When α-copper gallium oxide is calculated with r2SCANh, the formation energy is -1.54 eV per atom.
When LiPtCrO4 in #74 is calculated with DFT (r2SCAN), the formation energy is -1.69 eV per atom.
We ran DFT (r2SCAN) on ZrCoSi in #62 (spin polarisation off) and found that its formation energy is -0.81 eV per atom.
When Cu4O3 in I41/amd is calculated with DFT (PBE), the formation energy is -0.49 eV per atom.
We ran r2SCAN+rVV10 on tantalum (Ta) in #229 and found that its formation energy is 0.00 eV per atom.
When Y2Co2Br in #194 is calculated with DFT (r2SCAN), the formation energy is -0.72 eV per atom.
When Ag2MnI4 in #121 is calculated with r2SCAN+U+rVV10, the formation energy is -0.48 eV per atom.
When SrPbMn2O6 in #74 is calculated with r2SCAN+U, the formation energy is -1.89 eV per atom.
We ran hybrid DFT (HSE06) on Li7AsF4 in #139 and found that its formation energy is -2.22 eV per atom.
When NdCrB2S in P3m1 is calculated with DFT (PBE), the formation energy is -0.53 eV per atom.
When CsScCr2S5 in C2/m is calculated with DFT (PBE), the formation energy is -1.17 eV per atom.
When AlWO4 in #2 is calculated with hybrid DFT (HSE06), the formation energy is -2.46 eV per atom.
When TlBa2Br5 in I4/mcm is calculated with r2SCAN+rVV10, the formation energy is -2.10 eV per atom.
When Ni5Sb in R32 is calculated with DFT (r2SCAN), the formation energy is -0.02 eV per atom.
In the lab, SnO2 (tetragonal, P42/mnm) shows a formation enthalpy of -580.7 kJ/mol, or -2.006 eV/atom (298 K). We ran DFT (PBE) on α-PbO2-type SnO2 in Pbcn and found that its formation energy is -1.59 eV per atom.
When C4Cl6 in #148 is calculated with r2SCAN+rVV10, the formation energy is 0.07 eV per atom.
When MnScZrF9 in #156 is calculated with DFT (r2SCAN), the formation energy is -3.81 eV per atom.
When TlZnPS4 in I222 is calculated with r2SCAN+rVV10, the formation energy is -0.55 eV per atom.
We ran DFT (r2SCAN) on KNb3O6 in #189 and found that its formation energy is -2.60 eV per atom.
When SbCl3F6 in #14 is calculated with r2SCAN+D4, the formation energy is -1.64 eV per atom.
We ran r2SCAN+rVV10 on TaWSeS3 in Pm and found that its formation energy is -0.98 eV per atom.
When BeInI4 in #16 is calculated with r2SCAN+rVV10, the formation energy is -0.57 eV per atom.
We ran r2SCAN+D4 on C5H7S2Cl in Pnma and found that its formation energy is -0.13 eV per atom.
We ran DFT (r2SCAN) on PdAuSn2 in #164 and found that its formation energy is -0.33 eV per atom.